PBEsol run on monoclinic ordered MgPt₅As₁.₅P₀.₅ (space group C2, monoclinic) finished: cell volume per atom = 16.1 Å^3/atom